Calculations on the (0001) surface of YLuO3 (R-3) (9.9 Å film) with r²SCAN yield a surface energy of 1.6 J/m2.
Calculations on SrCa₄Mg (P4/mmm) with GGA-PBEsol yield a density of states within about 0.2 eV of the Fermi level of 1.152 states/eV per atom, a shear modulus (Hill average) of 9.50 GPa, a Young's modulus (Hill average) of 24.33 GPa, an elastic constant C11 of 30.17 GPa, an elastic constant C12 of 10.68 GPa and an elastic constant C13 of 15.81 GPa.
With HSE, we obtain for a tungsten substitutional on silicon in wurtz-stannite Cu₂ZnSiS₄ (1 of 4 replaced) (remark: doubtful: two programs disagree under PBEsol) a largest spin moment on one atom of 1.153 μB.
With optPBE-vdW, we obtain for a tantalum substitutional on hafnium (site 2 of 2) in Hf₂ZrTi₃N₆ (P3m1) (1 of 8 replaced) (remark: doubtful: it includes the strain energy of another functional's geometry) a substitution energy of 1.1 eV.
With PET-OMat-S (machine-learned potential), we obtain for KHSe₃ (P1̄) (remark: doubtful: it relaxed to a cell whose proportions differ from the given one's by over 8%) a formation energy of -0.4 eV/atom.
Calculations on the (110) surface of PtPdTe4 (C2/m) (4.0 Å film) with r2SCAN+D3(BJ) yield a work function of 4.5 eV.
With SOGGA, we obtain for In2AlSb3 (Pmmn) a calculated band gap of 0.0 eV.
Calculations on Bi substituting for Sn in SnTiNb2S8 (C2) (1 in 4) with r²SCAN yield a density of states within about 0.4 eV of the Fermi level of 0.429 states/eV per atom.
With GGA-PBEsol, we obtain for Li₂IrI₃Br₃ (P1) (remark: doubtful: it includes the strain energy of another functional's geometry) a formation energy of -0.9 eV/atom.
With SG4, we obtain for a palladium substitutional on silver in Nb₂MoRu₄Ag (P4/mmm) (1 of 4 replaced) (remark: doubtful: it includes the strain energy of another functional's geometry) a substitution energy of -0.7 eV.
With r²SCAN, we obtain for a zinc substitutional on gallium (next to 1 N) in Ga₃AlNP₃ (P3m1) (1 of 12 replaced) (remark: doubtful: the moment doesn't fit the electron count, so bands are partly filled on this k-mesh) a net spin moment of the cell of 0.557 μB and a largest spin moment on one atom of 0.072 μB.
With GGA-PBEsol, we obtain for Y₃Cu₂Au (P4/mmm) an elastic constant C44 of 38.54 GPa.
With HSE, we obtain for a (010) surface slab of BaRh₂In₅ (≈8-Å-thick layer with the outermost In substituted by Ga, indices in the ordered crystal's lattice basis) a calculated band gap of 0.0 eV.
Calculations on MnB(001) (Cmcm) (13.2 Å thin film) with PBEsol+DMFT yield a largest lasting moment of a d shell in the paramagnet of 2.952 μB and a largest instantaneous moment of a d shell of 3.245 μB.
With GGA-PBEsol, we obtain for TaNb₂Mo₂W (C2/m) a density of states within about 0.4 eV of the Fermi level of 0.698 states/eV per atom and an energy of mixing from TaNb2Mo3 and TaNb2W3 in the P2/m structure of -1.160 meV/atom.
Calculations on Ga substituting for B in YPt6B2 (P-31m) (1 in 6) with mBEEF (remark: doubtful: it includes the strain energy of another functional's geometry) yield a substitution energy of 1.5 eV.
With GGA-PBEsol, we obtain for ScZr3Ru4 (R-3m) a lowest optical phonon at the zone centre (negative if imaginary) of 133.5 cm⁻¹.
Calculations on MoPd₂Si₃ (Pmc2₁) with GGA-PBEsol yield a lowest optical phonon at the zone centre (negative if imaginary) of 102.7 cm⁻¹.
With GGA-PBEsol, we obtain for V substituting for Zr (13-fold site) in Zr3AgZn2 (P4/mmm) (1 in 12) a substitution energy of 1.1 eV.
Calculations on a copper substitutional on aluminum (6-fold site) in delta-Al₃Ni₂ (1 of 18 replaced) with TM (remark: doubtful: it includes the strain energy of another functional's geometry) yield a substitution energy of 1.6 eV.
With DD-PBE0, we obtain for P substituting for Ga (site 2 of 2) in CaGa4O7 (C2/c) (1 in 8) a calculated widest gap near the Fermi level of 4.471 eV and a calculated gap between filled and empty levels of 4.471 eV.
With WC+SOC, we obtain for ZrGa₂ (Cmmm) a density of states within about 0.4 eV of the Fermi level of 0.364 states/eV per atom.
Calculations on RbBrF₆(112̄0) (R3̄m) (11.7 Å thin film) with GGA-PBEsol yield a surface energy of 0.1 J/m2.
With v2-sregTM, we obtain for the (101) surface of La2Sb (P4/nmm) (8.2 Å film) a density of states within about 0.2 eV of the Fermi level of 1.313 states/eV per atom.